{"formula": "LaAuZn2", "sg": "F-43m, no. 216", "xc": "DFT-r2SCAN", "mean Bader basin volume V_Bader of La [Å3]": 20.7, "mean Bader basin volume V_Bader of Au [Å3]": 26.2, "mean Bader basin volume V_Bader of Zn [Å3]": 18.7}
{"formula": "MgCd2MnTe4", "sg": "Pmm2", "xc": "DFT-r2SCAN", "average spin moment per Mn atom including induced moments [Bohr magnetons]": 4.94}
{"formula": "Sr2Zn(SeO3)3", "sg": "P-1, no. 2", "xc": "DFT-r2SCAN", "electron DOS mass m_de [m0]": 5.2, "effective DOS N_c (T = 300 K) [cm^-3]": 3e+20, "energy of the next conduction band above the lowest one [eV]": 0.11, "m_h* [m0]": 6.9, "hole DOS effective mass [m0]": 7.1, "effective density of states for holes at T = 300 K [cm^-3]": 4.8e+20}
{"formula": "MnNi12Sn3", "sg": "P4/mmm, no. 123", "xc": "DFT-r2SCAN", "n(Mn 3d) per atom summed over filled states": 5.7, "occupied Mn 3d band centre relative to E_F [eV]": -2.60, "n(Ni 3d) per atom summed over filled states": 8.9, "occupied Ni 3d band centre relative to E_F [eV]": -1.90, "n(Sn 5s) per atom summed over filled states": 1.5, "occupied Sn 5s band centre relative to E_F [eV]": -8.58}